Calculated properties

Compound	Space group	Theory	Formation energy per atom [eV per atom]
RuPd6Pt9P2 (ruthenium palladium platinum phosphide)	C2/m	r2SCAN	-0.2